Ti2SSe2Te (P-3m1) | PBE+D3(BJ) | ΔH_f -0.95 eV per atom
Zr3O (R-3c) | DFT-PBE | ΔH_f -1.39 eV per atom
LaCsSi4 (Pmmm) | SCAN (remark: doubtful: it includes the strain energy of another functional's geometry) | ΔH_f -0.25 eV per atom
PtTiSe4 (C2/m) | rev-vdW-DF2 | ΔH_f -0.68 eV per atom
WTe2, nanosheet | DFT-PBEsol | ΔH_f -0.09 eV per atom
GaAg2 (P-62m) | SevenNet-l3i5 (machine-learned potential) | ΔH_f -0.05 eV per atom
CsRbCl2 (R-3m) | RPBE | ΔH_f -1.96 eV per atom
MoAg (Cmmm) | rSCAN (remark: doubtful: it includes the strain energy of another functional's geometry) | ΔH_f 0.53 eV per atom
PdNi4Si10 (Immm) | DFT-PBE | ΔH_f -0.31 eV per atom
Ti2LaPbO6 (R32) | DFT-PBEsol | ΔH_f -2.88 eV per atom
SnSTe (P-6m2) | SevenNet-l3i5 (machine-learned potential) (remark: doubtful: it includes the strain energy of another functional's geometry) | ΔH_f 0.04 eV per atom
HfSnSiGeO8 (Cm) | DFT-PBE | ΔH_f -2.22 eV per atom
Ti2PtNiGe2 (P-4m2) | r2SCAN+rVV10 (remark: doubtful: it includes the strain energy of another functional's geometry) | ΔH_f -0.85 eV per atom
BiGa2Cl (P-6m2) | MACE-MPA-0 (machine-learned potential) (remark: doubtful: it includes the strain energy of another functional's geometry) | ΔH_f -0.25 eV per atom
Na4PNCl2 (P3m1) | PET-MAD-S 1.6 (machine-learned potential) | ΔH_f -1.11 eV per atom
CoMnIrSi (F-43m) | DFT-r2SCAN | ΔH_f -0.58 eV per atom
Cr4Mg3O6F6 (I-43m) | PBE+U | ΔH_f -2.61 eV per atom
VHfO4 (I-4m2), I-4m2 starting geometry | DFT-PBEsol | ΔH_f -2.96 eV per atom
WNbO5 (I4mm) | DFT-PBE | ΔH_f -2.24 eV per atom
GaGe2SbTe5 (P3m1) | vdW-DF2 (remark: doubtful: it includes the strain energy of another functional's geometry) | ΔH_f 0.01 eV per atom
ScYBN3 (Imm2) | DFT-PBE (remark: doubtful: it includes the strain energy of another functional's geometry) | ΔH_f -0.99 eV per atom
Sn2CuAgNi4 (R-3m) | DFT (LDA) (remark: doubtful: it includes the strain energy of another functional's geometry) | ΔH_f -0.08 eV per atom
Cu2Ga (I4/mmm) | r2SCAN+rVV10 | ΔH_f -0.08 eV per atom
GaNi3 (Pm-3m) | DFT (LDA) | ΔH_f -0.34 eV per atom